| Compound | System | Method | Nearest-neighbour Fe–C distance, charge state +3 [Å] | Displacement of Fe from the lattice site in charge state +3 [Å] | Nearest-neighbour Fe–Si distance, charge state +2 [Å] | Displacement of Fe from the lattice site in charge state +2 [Å] | Nearest-neighbour Fe–Si distance, charge state +1 [Å] | Displacement of Fe from the lattice site in charge state +1 [Å] |
|---|---|---|---|---|---|---|---|---|
| beta-SiC | Fe_C | r2SCAN meta-GGA | 2.02 | 1.55 | 2.15 | 1.05 | 2.10 | 1.17 |